{"formula": "Y8C2BiP3", "sg": "Amm2", "xc": "r2SCAN", "volume per atom [Å^3/atom]": 23.4}